DFT results

Cd2SSe (space group P-4m2, #115) was studied in DFT (PBEsol), where its elastic constant C13 equals 50.37 GPa, its elastic constant C33 equals 68.50 GPa, its elastic constant C44 equals 23.50 GPa, its Poisson's ratio (Hill average) equals 0.369, its longitudinal speed of sound in a polycrystal equals 3.854 km/s and its transverse speed of sound in a polycrystal equals 1.756 km/s.

Sr2N (space group R-3m, #166) (on the lattice of Ca2N) was studied in DFT (PBEsol), where its elastic constant C13 equals 28.11 GPa, its elastic constant C33 equals 99.22 GPa, its elastic constant C44 equals 3.29 GPa and its Poisson's ratio (Hill average) equals 0.385.